DFT results

Compound & Space group & Method & Density [g/cm³] \\
\hline
Pr2MgReO6 & P21/c & r²SCAN & 7.83 \\